## BaIr₄Al₄ in P4/nmm, no. 129
DFT (r2SCAN) results
crystal density: 10.68 g cm⁻³
E_coh per atom: 5.89 eV per atom
DOS at the Fermi level: 0.22 per eV per atom

## Nb4BeAs in P4/mcc
DFT (r2SCAN) results
crystal density: 7.91 g cm⁻³
energy relative to the most stable decomposition products: 87 meV atom⁻¹
E_coh per atom: 5.77 eV per atom
DOS at the Fermi level: 0.49 per eV per atom

## beta-Zn2P2O7 in C2/m
DFT (r2SCAN) results
crystal density: 4.28 g cm⁻³
energy relative to the most stable decomposition products: 7 meV atom⁻¹
E_coh per atom: 4.87 eV per atom
expt.: Zn2P2O7 (α, C2/c): density = 4.1 g/cm³ (directly measured density)

## BaSrNi₂O₆ in P6̄m2, no. 187
r²SCAN+U results
crystal density: 5.78 g cm⁻³
energy relative to the most stable decomposition products: 14 meV atom⁻¹